| Crystal | Symmetry | Case | Functional | Remark | out-of-plane strain ε⊥ for the (001) orientation [%] |
|---|---|---|---|---|---|
| cristobalite-type boron arsenate | I-4 | ε_biax = +3% in the (001) plane | DFT (PBEsol) | - | -2.479 |
| tetragonal Ba2MnCdO4 | P4/mmm | ε_biax = -2.4% in the (001) plane | DFT (PBEsol) | - | 2.279 |
| CaBe2Ge2-type SrPt2As2 | - | ε_biax = +1.5% in the (001) plane | DFT (PBEsol) | - | -1.776 |
| tetragonal NaMgAs | P4/nmm | ε_biax = -2.25% in the (001) plane | DFT (PBEsol) | - | 1.301 |
| delta′-Ti2N | I41/amd | -3% biaxial strain in the (001) plane | DFT (PBEsol) | - | 1.730 |
| HgMnTe2 | P-4m2 | -0.75% biaxial strain in the (001) plane | DFT (PBE) | - | 1.035 |
| GdRu2Ge2 | I4/mmm | +1% biaxial strain in the (001) plane | DFT (PBEsol) | - | -0.966 |
| tetragonal Pt2NCl | P-4m2 | ε_biax = -1.6% in the (001) plane | DFT (PBEsol) | - | 1.629 |
| tetragonal CoPt2NiAl4 | I4mm | ε_biax = -2% in the (001) plane | DFT (PBEsol) | - | 3.317 |
| tetragonal Au8O3S | P-42m | ε_biax = +0.8% in the (001) plane | DFT (PBEsol) | - | -1.472 |
| tetragonal AuBr (gold monobromide) | P42/ncm | ε_biax = +2.4% in the (001) plane | PBE+D3(BJ) | - | -3.119 |
| Ru2PtNi | P4mm | +2.4% biaxial strain in the (001) plane | DFT (PBE) | - | -2.587 |
| PbZrO3 | P4mm | -2.25% biaxial strain in the (001) plane | DFT (PBE) | - | 4.192 |
| tetragonal Mg6CdZnO8 | P4/mmm | ε_biax = +0.75% in the (001) plane | DFT (PBE) | - | -0.606 |
| tetragonal Cd2HgS3 | I-4m2 | ε_biax = +1% in the (001) plane | r2SCAN meta-GGA | - | -1.557 |
| MgZnTe2 | P-4m2 | +2% biaxial strain in the (001) plane | DFT (PBEsol) | - | -2.440 |
| tetragonal Fe5B2Si | I4/mcm | ε_biax = -2.4% in the (001) plane | DFT (PBE) | - | 2.582 |
| tetragonal Ag3In4 | I4/mmm | ε_biax = +1.5% in the (001) plane | DFT-LDA | - | -1.704 |
| T2-V5B2Si | - | ε_biax = +1% in the (001) plane | r2SCAN meta-GGA | - | -0.536 |
| Ba2SnTiO6 | P4/mmm | +4.5% biaxial strain in the (001) plane | DFT (PBE) | - | -2.702 |
| tetragonal Ga7As6Sb | I-4m2 | ε_biax = +0.8% in the (001) plane | DFT (PBEsol) | - | -0.736 |
| tetragonal Fe3Co2Ni | P4/mmm | ε_biax = -1.2% in the (001) plane | DFT (PBEsol) | - | 2.055 |
| tetragonal Co2NiSi6 | I4/mmm | ε_biax = +2.4% in the (001) plane | DFT (PBE) | - | -2.714 |
| tetragonal CaNb2O6 (calcium metaniobate) | P42/mnm | ε_biax = -3.6% in the (001) plane | r2SCAN meta-GGA | - | 2.518 |
| orthorhombic GeSc2Se2Te2 | Imm2 | ε_biax = -2% in the (001) plane | DFT-LDA | - | 0.457 |
| tetragonal NbP (niobium phosphide) | I41md | ε_biax = -1% in the (001) plane | DFT (PBEsol) | - | 1.038 |
| tetragonal GeSi2 | I-4m2 | ε_biax = +1% in the (001) plane | DFT (PBEsol) | - | -0.796 |
| tetragonal Si5C2Ge3 | I-4m2 | ε_biax = +3% in the (001) plane | DFT (PBE) | - | -2.084 |
| tetragonal TiNbC2 | P4/mmm | ε_biax = +3% in the (001) plane | DFT (PBEsol) | - | -1.161 |
| tetragonal PbTiO3 (PTO) | P4mm | ε_biax = +3.6% in the (001) plane | DFT-LDA | - | -4.028 |
| tetragonal BaCaMn2O6 | P4/mmm | ε_biax = +1.5% in the (001) plane | DFT (PBE) | not the ground state | -1.089 |
| tetragonal Co2Ni3Si10 | I4/mmm | ε_biax = -3% in the (001) plane | DFT (PBEsol) | - | 3.669 |